First-principles data

| compound | space group | case | method | remark | result | measured |
|---|---|---|---|---|---|---|
| cubic potassium | Im-3m, cubic | - | r2SCAN meta-GGA | - | cell length a 5.349 Å | a = 5.33 Å (bcc) |
| InGaZnO4 in a low-density amorphous state at 5.53 g/cm³ | - | In atom (bonded to 5 O; to 6 O without the defect; 2.42 Å from the defect) at an O vacancy (charge 0; the missing O was bonded to 1 In, 2 Ga and 1 Zn; nearest metals Zn at 1.5 Å, Ga at 1.7 Å, Ga at 2.3 Å, In at 2.4 Å and Ga at 3.7 Å) | LAK on r2SCAN geometries | such values missed their lab check, which had only other elements; a learned potential made the glass | C_Q(¹¹⁵In) -238 MHz | - |